Simulation summary

Task: estimate the r²SCAN result for Pd3B [No. 182].
Answer: elastic constant C33 230.2 GPa, elastic constant C44 56.25 GPa, Poisson's ratio (Hill average) 0.383, longitudinal speed of sound in a polycrystal 4.915 km/s, transverse speed of sound in a polycrystal 2.142 km/s and elastic Debye temperature 303.8 K

Q: What does GGA-PBEsol give for TaNbVN3 [No. 156]?
A: The elastic constant C33 is 851.2 GPa, the elastic constant C44 is 241.7 GPa and the Poisson's ratio (Hill average) is 0.217.

Task: estimate the GGA-PBEsol result for ScPtGa [No. 189].
Answer: elastic constant C33 139.9 GPa, elastic constant C44 63.74 GPa and Poisson's ratio (Hill average) 0.335

Task: estimate the GGA-PBEsol result for Mg4AgIn5 [No. 123].
Answer: elastic constant C33 80.85 GPa, elastic constant C44 7.24 GPa, Poisson's ratio (Hill average) 0.372, longitudinal speed of sound in a polycrystal 3.369 km/s, transverse speed of sound in a polycrystal 1.522 km/s and elastic Debye temperature 182.8 K

Task: estimate the HSE12s result for ZrTaAlC [No. 186].
Answer: elastic constant C33 288.4 GPa, elastic constant C44 138.5 GPa and Poisson's ratio (Hill average) 0.206

Q: What does GGA-PBEsol give for CaCuBi [No. 129]?
A: The elastic constant C33 is 81.76 GPa, the elastic constant C44 is 19.58 GPa, the Poisson's ratio (Hill average) is 0.293, the longitudinal speed of sound in a polycrystal is 3.343 km/s, the transverse speed of sound in a polycrystal is 1.808 km/s and the elastic Debye temperature is 209.4 K.

Task: estimate the GGA-PBEsol result for YScCSe [No. 186].
Answer: elastic constant C33 231.1 GPa, elastic constant C44 82.47 GPa, Poisson's ratio (Hill average) 0.227, longitudinal speed of sound in a polycrystal 6.385 km/s, transverse speed of sound in a polycrystal 3.796 km/s and elastic Debye temperature 479.8 K

Task: estimate the GGA-PBEsol result for BaRuIrGe2 [I-4m2].
Answer: elastic constant C33 84.46 GPa, elastic constant C44 60.65 GPa, Poisson's ratio (Hill average) 0.217, longitudinal speed of sound in a polycrystal 4.053 km/s, transverse speed of sound in a polycrystal 2.437 km/s and elastic Debye temperature 295.0 K

Q: What does HSE give for RuAl5 [No. 140]?
A: The elastic constant C33 is 278.6 GPa, the elastic constant C44 is 18.96 GPa and the Poisson's ratio (Hill average) is 0.361.

Q: What does GGA-PBEsol give for V3W3Ge2 [No. 155]?
A: The elastic constant C33 is 406.2 GPa, the elastic constant C44 is 149.0 GPa, the Poisson's ratio (Hill average) is 0.269, the longitudinal speed of sound in a polycrystal is 5.812 km/s, the transverse speed of sound in a polycrystal is 3.269 km/s and the elastic Debye temperature is 449.4 K.

Q: What does rVV10 give for Ti2PSe2 [No. 166]?
A: The elastic constant C33 is 65.09 GPa, the elastic constant C44 is 17.41 GPa and the Poisson's ratio (Hill average) is 0.260.

Q: What does GGA-PBEsol give for Y4CS3 [No. 139]?
A: The elastic constant C33 is 238.2 GPa, the elastic constant C44 is 49.65 GPa, the Poisson's ratio (Hill average) is 0.228, the longitudinal speed of sound in a polycrystal is 6.342 km/s, the transverse speed of sound in a polycrystal is 3.765 km/s and the elastic Debye temperature is 461.6 K.

Task: estimate the GGA-PBEsol result for ZrCo2P2 [No. 164].
Answer: elastic constant C33 297.4 GPa, elastic constant C44 104.6 GPa, Poisson's ratio (Hill average) 0.304, longitudinal speed of sound in a polycrystal 6.835 km/s, transverse speed of sound in a polycrystal 3.625 km/s and elastic Debye temperature 504.4 K

Q: What does GGA-PBEsol give for BaMnWO6 [No. 149]?
A: The elastic constant C33 is 115.8 GPa, the elastic constant C44 is 33.96 GPa, the largest spin moment on one atom is 2.522 μB, the Poisson's ratio (Hill average) is 0.323, the longitudinal speed of sound in a polycrystal is 5.047 km/s and the transverse speed of sound in a polycrystal is 2.582 km/s.

Q: What does r²SCAN give for Cs4MgP2 [R-3m]?
A: The elastic constant C33 is 29.25 GPa, the elastic constant C44 is 3.16 GPa, the Poisson's ratio (Hill average) is 0.328, the longitudinal speed of sound in a polycrystal is 2.492 km/s, the transverse speed of sound in a polycrystal is 1.262 km/s and the elastic Debye temperature is 117.2 K.

Q: What does rVV10 give for Hf4PtSe6Te4 [P3m1]?
A: The elastic constant C33 is 35.38 GPa, the elastic constant C44 is 11.77 GPa and the Poisson's ratio (Hill average) is 0.247.

Task: estimate the GGA-PBEsol result for YSc2InC [P4/mmm].
Answer: elastic constant C33 217.6 GPa, elastic constant C44 68.83 GPa, Poisson's ratio (Hill average) 0.182, longitudinal speed of sound in a polycrystal 6.280 km/s, transverse speed of sound in a polycrystal 3.913 km/s and elastic Debye temperature 474.0 K

Task: estimate the GGA-PBEsol result for CaRu2C2 [No. 139].
Answer: elastic constant C33 132.1 GPa, elastic constant C44 22.49 GPa and Poisson's ratio (Hill average) 0.285

Task: estimate the GGA-PBEsol result for TlMnSbI6 [P312].
Answer: elastic constant C33 15.03 GPa, elastic constant C44 7.33 GPa, largest spin moment on one atom 4.441 μB, Poisson's ratio (Hill average) 0.335, longitudinal speed of sound in a polycrystal 2.115 km/s and transverse speed of sound in a polycrystal 1.053 km/s

Task: estimate the GGA-PBEsol result for Pd5Cu2Sb [No. 139].
Answer: elastic constant C33 209.6 GPa, elastic constant C44 83.09 GPa, Poisson's ratio (Hill average) 0.366, longitudinal speed of sound in a polycrystal 4.751 km/s, transverse speed of sound in a polycrystal 2.184 km/s and elastic Debye temperature 301.5 K

Task: estimate the GGA-PBEsol result for HfZr2MoC4 [No. 160].
Answer: elastic constant C33 488.7 GPa, elastic constant C44 208.3 GPa, Poisson's ratio (Hill average) 0.216, longitudinal speed of sound in a polycrystal 7.667 km/s, transverse speed of sound in a polycrystal 4.614 km/s and elastic Debye temperature 666.1 K

Task: estimate the r²SCAN result for BaAlAs2O8 [P-3m1].
Answer: elastic constant C33 86.09 GPa, elastic constant C44 21.57 GPa, Poisson's ratio (Hill average) 0.311, longitudinal speed of sound in a polycrystal 5.369 km/s, transverse speed of sound in a polycrystal 2.811 km/s and elastic Debye temperature 381.4 K

Q: What does GGA-PBEsol give for Ta3WC3 [R3m]?
A: The elastic constant C33 is 529.8 GPa, the elastic constant C44 is 147.6 GPa, the Poisson's ratio (Hill average) is 0.282, the longitudinal speed of sound in a polycrystal is 5.884 km/s, the transverse speed of sound in a polycrystal is 3.241 km/s and the elastic Debye temperature is 471.8 K.

Task: estimate the HSE result for Nb2CuAl3 [No. 194].
Answer: elastic constant C33 346.9 GPa, elastic constant C44 117.5 GPa and Poisson's ratio (Hill average) 0.198